| formula | system | method | calculated minimum vertical band gap [eV] | experiment |
|---|---|---|---|---|
| B3 AlP(110) | 7.8 Å film | HSEsol | 2.526 | bulk AlP (zincblende, F-43m): smallest direct gap = 3.62 eV (300 K, excitonic gap, photoluminescence) |